At the DD-PBE0 on HSE06 geometries level, the phosphorus-fluorine pair ($\mathrm{P_{Si}}$–$\mathrm{F_{O}}$) in α-quartz O$_{2}$Si (space group #154) (charge +1, spin 1/2, about C1 symmetry, nucleus: Si with 4 O at 1.59 to 1.68 Å, 2.97 Å from the atom with the most spin, mean of 2 alike) (remark: this charge is never the stable one; the isotropic part lacks core polarization) shows an isotropic hyperfine interaction with the ²⁹Si nucleus of 3.41 MHz and a silicon-29 dipolar hyperfine coupling constant (A∥ − A$_{iso}$)/2 of 0.32 MHz.
According to DD-PBE0 on HSE06 geometries, Y on Si's site in β-Si3N4 (space group P63/m) (charge 0, spin 1/2, about Cs symmetry, nucleus: Si with 4 N at 1.70 to 1.73 Å, 1.73 Å from the atom with the most spin) (remark: the isotropic part lacks core polarization) has an isotropic hyperfine interaction with the ²⁹Si nucleus of 23.9 MHz and a silicon-29 dipolar hyperfine coupling constant (A∥ − A$_{iso}$)/2 of 0.40 MHz.
According to PBEsol on HSE06 geometries, the fluorine-carbon pair ($\mathrm{F_{i}}$–$\mathrm{C_{i}}$) in 4H-CSi (4H polytype, charge -2, spin 1/2, about Cs symmetry, nucleus: Si with 4 C at 1.84 to 1.89 Å, 4.39 Å from the atom with the most spin, mean of 2 alike) (remark: the isotropic part lacks core polarization) has an isotropic hyperfine interaction with the ²⁹Si nucleus of -25.3 MHz and a silicon-29 dipolar hyperfine coupling constant (A∥ − A$_{iso}$)/2 of -2.18 MHz.
According to DD-PBE0 on HSE06 geometries, interstitial zirconium ($\mathrm{Zr_{i}}$) in diamond cubic Si (charge +1, spin 3/2, about Td symmetry, nucleus: Si with 4 Si at 2.32 to 2.35 Å, 4.84 Å from the atom with the most spin, mean of 4 alike) (remark: the isotropic part lacks core polarization) has an isotropic hyperfine interaction with the ²⁹Si nucleus of -8.39 MHz and a silicon-29 dipolar hyperfine coupling constant (A∥ − A$_{iso}$)/2 of -0.44 MHz.
At the DD-PBE0 on HSE06 geometries level, the germanium vacancy ($\mathrm{V_{Ge}}$) in zinc blende Si$_{0.5}$Ge$_{0.5}$ (space group #216) (an ordered alloy, charge -1, spin 1/2, about Cs symmetry, nucleus: Si with 4 Ge at 2.40 to 2.43 Å, 4.14 Å from the atom with the most spin) (remark: a lower, rearranged state exists; the state is in doubt; the ground state is unsure; the isotropic part lacks core polarization) shows an isotropic hyperfine interaction with the ²⁹Si nucleus of -23.3 MHz and a silicon-29 dipolar hyperfine coupling constant (A∥ − A$_{iso}$)/2 of -4.59 MHz.
At the r²SCAN on HSE06 geometries level, an iron dopant on a silicon site ($\mathrm{Fe_{Si}}$) in sinoite (N$_{2}$OSi$_{2}$) (charge -2, spin 2, about C1 symmetry, nucleus: Si with 1 O at 1.65 Å and 3 N at 1.65 to 1.75 Å, 3.06 Å from the atom with the most spin) (remark: the isotropic part lacks core polarization) shows an isotropic hyperfine interaction with the ²⁹Si nucleus of -2.84 MHz and a silicon-29 dipolar hyperfine coupling constant (A∥ − A$_{iso}$)/2 of -0.52 MHz.